PET-MAD-S 1.6 (machine-learned potential) gives VB$_{3}$ [No. 166] (+1.6% strain applied along the [1-100] axis) a strain energy E$_{s}$ of 2.853 meV/atom and a stress along the uniaxial loading direction (positive for tension) of 7.252 GPa.